## (110) SnCoRu2 surface (Fm-3m), t_film = 4.3 Å
PBEsol results
mean distance to the nearest neighbour: 2.484 Å
distance between the film's outermost nuclei: 3.040 Å
shortest distance between two atoms: 2.402 Å